DFT results

[DFT-r2SCAN] In3Al3PSb5 [Pmm2, no. 25], at the lattice parameters of In3Ga3PSb5 (remark: doubtful): refractive index n (λ = 193 nm) = 0.621
[PET-OMAD-S (machine-learned potential)] Ti3NbC2N2 [R-3m, no. 166]: isotropic shear modulus μ (Hill approximation) = 165.8 GPa, Hill-averaged Young's modulus = 409.4 GPa, elastic stiffness c11 = 465.8 GPa, elastic stiffness c12 = 138.6 GPa, elastic stiffness c13 = 165.0 GPa, elastic stiffness c33 = 447.6 GPa
[DFT-r2SCAN] NaCdI3 [R-3, no. 148], biaxial ε∥ = -2%, (0001) plane: computed bandgap energy = 2.90 eV
[DFT-r2SCAN] GaBAl3O8 [Cm, no. 8]: average volume per atom = 9.5 Å³/atom
[EAM (force field)] Co4FePtNi12 [P-1], -2% uniaxial strain along [100]: average volume per atom = 11.0 Å³/atom
[DFT-PBEsol] Pt3PdCo4 [P4mm, no. 99]: near-Fermi-level density of states (DOS, window half-width ≈ 0.2 eV) = 0.981 states/eV per atom, electron spin polarization in an energy window around EF = -56.56 %, highest spin moment of any atom = 1.879 μ_B, orbital part of the moment on the most strongly magnetic element = 0.071 μ_B, isotropic shear modulus μ (Hill approximation) = 115.4 GPa, Hill-averaged Young's modulus = 299.2 GPa
[DFT-r2SCAN] Sc3In2N5 [Immm, no. 71]: distance from Sc to its farthest first-shell neighbor = 2.292 Å
[DFT-PBEsol] Lu3O4I [P4/mmm, no. 123] (remark: doubtful): hole effective mass mh* harmonically averaged over directions = 1.148 m₀
[DFT-PBEsol] CrRuPd6 [P4/mmm, no. 123]: average volume per atom = 14.3 Å³/atom
[DFT-PBEsol] CaPbTe2 [P4/mmm] (remark: doubtful): static dielectric constant κ = 52.0
[DFT-PBEsol] Ni4Au2Ag3 [C2/m, no. 12] (remark: without LO-TO splitting): highest optical phonon frequency at Γ = 228 cm⁻¹
[MACE-MPA-0 (machine-learned potential)] MnTaNb [P3m1, no. 156]: elastic stiffness c44 = 76.70 GPa, Voigt-Reuss-Hill Poisson ratio ν_VRH = 0.376, longitudinal sound velocity vl (polycrystalline) = 4.677 km s⁻¹, transverse sound velocity vt of the polycrystalline aggregate = 2.082 km s⁻¹, Debye temperature from elastic constants = 280.2 K
[r²SCAN+D3(BJ)] Ga2TeSe [P3m1, no. 156]: bulk modulus = 30 GPa
[SCAN] TaCo [P4/mmm, no. 123], at the lattice parameters of TaPd: magnetic moment = 0.63 μ_B/atom
[r²SCAN+SOC] Y3Zn2Ga [P-3m1, no. 164]: formation energy = -0.51 eV atom⁻¹
[MACE-MPA-0 (machine-learned potential)] ZrSn2 [P6_422, no. 181]: wavenumber of the lowest-lying optical phonon at the Brillouin zone centre (negative if imaginary) = 67.16 cm⁻¹
[DFT-r2SCAN] TiCoPtAl [Pmma, no. 51], under uniaxial strain of +1.5% in the [010] direction, other dimensions fixed: mean nearest-neighbour (NN) spacing = 2.567 Å, shortest center-to-vertex distance in the Pt coordination polyhedron = 2.586 Å, distance from Pt to its farthest first-shell neighbor = 2.873 Å
[DFT-r2SCAN] RbKHfCl6 [I-4, no. 82] (remark: doubtful): me* = 2.11 m₀
[HSEsol] V2Pt2S6TeSe [Cm, no. 8]: computed bandgap energy = 0.00 eV
[PET-MAD-S 1.6 (machine-learned potential)] CdPb5S2Se4 [P1]: average volume per atom = 27.8 Å³/atom
[DFT-r2SCAN] V3Cr3Ge2 [R32, no. 155], biaxial ε∥ = +0.8%, (0001) plane: near-Fermi-level density of states (DOS, window half-width ≈ 0.2 eV) = 0.483 states/eV per atom, strain energy = 1.963 meV atom⁻¹, mean in-plane stress σ∥ (positive = tensile) = 3.247 GPa
[DFT-HSE06] CoPtNi3Al3 [Amm2, no. 38]: near-Fermi-level density of states (DOS, window half-width ≈ 0.2 eV) = 0.375 states/eV per atom
[DFT-r2SCAN] ScGa3Al3Sb7 [R3m, no. 160]: formation energy = -0.28 eV atom⁻¹
[optPBE-vdW] BrI [Cmcm, no. 63] (remark: doubtful: it relaxed to a cell whose proportions differ from the given one's by over 8%): me* = 0.82 m₀
[r²SCAN+D3(BJ)] Bi2Sb4SeTe8 [Cm], +2.4% biaxial strain in the (001) plane: strain energy = 8.164 meV atom⁻¹, mean in-plane stress σ∥ (positive = tensile) = 1.615 GPa
[r²SCAN-L] BeZrIrAl [F-43m, no. 216]: 50th-percentile optical transition energy = 2.640 eV
[TM] ytterbium dibromide (YbBr2) [P-3m1, no. 164]: me* = 0.33 m₀
[DFT (LDA)] In2GaAlSe4 [I-4, no. 82] (remark: doubtful: it includes the strain energy of another functional's geometry): formation energy = -0.49 eV atom⁻¹
[MS-B86bl] TiCo2CuAl2 [Amm2, no. 38]: near-Fermi-level density of states (DOS, window half-width ≈ 0.2 eV) = 0.491 states/eV per atom
[DFT-r2SCAN] Cs2LaRuO6 [Fm-3m, no. 225]: formation energy = -1.89 eV atom⁻¹
[DFT-HSE06] Mn8P2Sb5As [Cm, no. 8]: near-Fermi-level density of states (DOS, window half-width ≈ 0.4 eV) = 0.405 states/eV per atom, electron spin polarization in an energy window around EF = -11.48 %, highest spin moment of any atom = 3.608 μ_B
[AM05] Ni6PtPd [Fm-3m, no. 225]: magnetic moment = 0.57 μ_B/atom